Relaxed structures from a DFT study of these cases:
- Ag on Au's site in Au (Fm-3m)
- dissolved Ag in Au (Fm-3m)
- Ag migration by the vacancy mechanism in Au (Fm-3m)

They can include metastable forms and reference structures, such as a clean host or a free molecule. Learned potentials proposed many of the starting structures, and made any amorphous part.

The perfect supercell (Au108), relaxed in r2SCAN:
108
Lattice="0 -12.3744 0 -12.3744 0 0 0 0 -12.3744" pbc="T T T"
Au -8.255 -10.313 -10.312
Au -4.13 -10.313 -10.312
Au -0.006 -10.313 -10.311
Au -10.318 -8.25 -10.311
Au -6.192 -8.25 -10.312
Au -2.068 -8.25 -10.311
Au -8.256 -6.188 -10.312
Au -4.131 -6.188 -10.312
Au -0.006 -6.188 -10.311
Au -10.319 -4.126 -10.312
Au -6.194 -4.126 -10.312
Au -2.069 -4.125 -10.312
Au -8.256 -2.063 -10.312
Au -4.131 -2.063 -10.312
Au -0.006 -2.063 -10.312
Au -10.318 -0.001 -10.312
Au -6.193 -0.001 -10.312
Au -2.068 -0.001 -10.312
Au -10.318 -10.313 -8.249
Au -6.192 -10.313 -8.249
Au -2.068 -10.313 -8.249
Au -8.255 -8.251 -8.249
Au -4.13 -8.251 -8.249
Au -0.006 -8.251 -8.249
Au -10.318 -6.188 -8.249
Au -6.193 -6.188 -8.25
Au -2.069 -6.188 -8.249
Au -8.256 -4.125 -8.25
Au -4.131 -4.125 -8.249
Au -0.007 -4.125 -8.249
Au -10.319 -2.063 -8.25
Au -6.194 -2.063 -8.25
Au -2.069 -2.063 -8.249
Au -8.255 -0.001 -8.25
Au -4.131 -0.001 -8.249
Au -0.006 -0.001 -8.249
Au -8.255 -10.313 -6.187
Au -4.13 -10.313 -6.186
Au -0.006 -10.313 -6.187
Au -10.318 -8.251 -6.187
Au -6.193 -8.25 -6.187
Au -2.068 -8.25 -6.186
Au -8.256 -6.188 -6.188
Au -4.131 -6.188 -6.187
Au -0.006 -6.188 -6.187
Au -10.319 -4.126 -6.187
Au -6.194 -4.126 -6.188
Au -2.069 -4.126 -6.186
Au -8.256 -2.063 -6.188
Au -4.131 -2.063 -6.187
Au -0.006 -2.063 -6.187
Au -10.318 -0.001 -6.187
Au -6.193 -0.001 -6.187
Au -2.068 -0.001 -6.186
Au -10.317 -10.313 -4.125
Au -6.192 -10.313 -4.125
Au -2.067 -10.313 -4.124
Au -8.255 -8.25 -4.125
Au -4.13 -8.251 -4.124
Au -0.005 -8.251 -4.124
Au -10.318 -6.188 -4.125
Au -6.193 -6.188 -4.125
Au -2.068 -6.188 -4.124
Au -8.256 -4.126 -4.125
Au -4.131 -4.126 -4.125
Au -0.006 -4.126 -4.124
Au -10.318 -2.063 -4.125
Au -6.194 -2.064 -4.125
Au -2.068 -2.063 -4.124
Au -8.255 -0.001 -4.125
Au -4.13 -0.001 -4.124
Au -0.005 -0.001 -4.124
Au -8.255 -10.313 -2.062
Au -4.13 -10.313 -2.062
Au -0.005 -10.313 -2.062
Au -10.317 -8.25 -2.062
Au -6.193 -8.25 -2.062
Au -2.067 -8.25 -2.062
Au -8.255 -6.188 -2.062
Au -4.13 -6.188 -2.062
Au -0.006 -6.188 -2.062
Au -10.318 -4.126 -2.062
Au -6.194 -4.126 -2.063
Au -2.068 -4.126 -2.062
Au -8.255 -2.064 -2.062
Au -4.131 -2.064 -2.062
Au -0.005 -2.063 -2.062
Au -10.317 -0.001 -2.062
Au -6.193 -0.001 -2.062
Au -2.068 -0.001 -2.062
Au -10.317 -10.313 0.001
Au -6.192 -10.313 0
Au -2.067 -10.313 0.001
Au -8.255 -8.25 0
Au -4.13 -8.251 0
Au -0.005 -8.251 0.001
Au -10.318 -6.188 0
Au -6.193 -6.188 0
Au -2.068 -6.188 0.001
Au -8.256 -4.126 0
Au -4.131 -4.126 0
Au -0.006 -4.125 0
Au -10.318 -2.063 0
Au -6.194 -2.063 0
Au -2.069 -2.063 0
Au -8.255 -0.001 0
Au -4.131 -0.001 0
Au -0.005 -0.001 0.001
